Simulation summary

MACE-MPA-0 (machine-learned potential) gives a Cl atom occupying a Te lattice site (ClTe) (next to 3 Na, 1 Sr and 2 Th) in monoclinic Na2SrThTe4 [P2/m, monoclinic] (1 in 16) a substitution energy of -0.70 eV.